Calculated properties

r2SCAN on HSE06 geometries predicts that a nearest-neighbor V(O)–Hf(La) pair in hexagonal lanthanum(III) oxide (charge -2, spin 3/2, on the O site with 4 La at a mean 2.39 Å, about C3v symmetry, nucleus: La with 7 O at 2.39 to 2.79 Å, 3.87 Å from the atom with the most spin, mean of 3 alike) (remark: hardly checked against measurements for such a metal; the ground state is unsure; the orbital term is left out, and may be large; the isotropic part lacks core polarization) has an isotropic ¹³⁹La hyperfine coupling a of 0.57 MHz and an axial ¹³⁹La hyperfine coupling b (A∥ = a + 2b) of 0.69 MHz.

HSE06 hybrid DFT predicts that a nearest-neighbor W(Hf)–La(Hf) pair in monoclinic hafnium dioxide [P2₁/c, no. 14] (charge 0, spin 1/2, about C1 symmetry, nucleus: La with 7 O at 2.25 to 2.44 Å, part of the defect, 3.36 Å from the atom with the most spin) (remark: hardly checked against measurements for such a metal; the isotropic part lacks core polarization) has an isotropic ¹³⁹La hyperfine coupling a of 14.1 MHz and an axial ¹³⁹La hyperfine coupling b (A∥ = a + 2b) of 1.36 MHz.

r2SCAN on HSE06 geometries predicts that a nearest-neighbor La(Zr)–La(Hf) pair in HZO [Pc, no. 7] (polar orthorhombic phase, Hf and Zr in alternate (001) planes, charge -1, spin 1/2, about C1 symmetry, nucleus: La with 8 O at 2.21 to 3.02 Å, part of the defect, 4.71 Å from the atom with the most spin) (remark: this charge is never the stable one; the defect's images may have set the spin's place; the isotropic part lacks core polarization) has an isotropic ¹³⁹La hyperfine coupling a of 37.6 MHz and an axial ¹³⁹La hyperfine coupling b (A∥ = a + 2b) of 17.3 MHz.